DFT results

Formula & Symmetry & System & Functional & Linear thermal expansivity α averaged over 300–1200 K in MD with a foundation potential [×10⁻⁶ K⁻¹] \\
\hline
Y$_3$As$_2$Te & P$\bar{3}$m1, #164 & temperature: 1200 & PET-MAD, by classical dynamics & 11.4 \\
Sc$_6$RhTe$_2$ & P$\bar{6}$2m, #189 & temperature: 1200 & PET-OMat, by classical dynamics & 15.7 \\
Sr$_2$PtN$_2$ & I4/mmm, #139 & temperature: 1200 & PET-OMat, by classical dynamics & 18.8 \\
Ti$_2$Pd$_9$Bi & P4/mmm, #123 & temperature: 1200 & PET-MAD, by classical dynamics & 17.0 \\
Y2GaSi & Amm2 & temperature: 1200 & PET-OMat, by classical dynamics & 13.2 \\
Zr$_3$O & R$\bar{3}$c, #167 & temperature: 1200 & PET-MAD, by classical dynamics & 9.5 \\